Within r2SCAN+rVV10, Ca4Te3S [P4/mmm] is found to have a B_0 of 45 GPa.
A (11-20) slab of rhombohedral perovskite LaCuO3 was studied in r2SCAN+rVV10, where its surface energy equals 1.46 J m⁻².